r2SCAN+rVV10 gives YAgMgTe3 (P21/m, #11) an effective mass of electrons along the crystallographic a axis of 0.17 m_e, an effective mass of electrons along the crystallographic b axis of 0.37 m_e and an effective mass of electrons along the ab-plane normal of 2.5 m_e.

r2SCAN+rVV10 predicts that C4H5N2SCl (Cmcm, #63) has a conduction-band effective mass along c of 4.9 m_e, an effective mass of electrons along the crystallographic a axis of 5.4 m_e and an effective mass of electrons along the crystallographic b axis of 6.7 m_e.